Computed values

Calculations on ZrCo$_5$P$_2$ [Immm] with r2SCAN yield a G-modulus of 122 GPa, an elastic modulus of 309 GPa, a Poisson's ratio σ of 0.26, a mass density of 7.92 g/cc, a bulk modulus (K) of 217 GPa and a universal anisotropy of 0.53.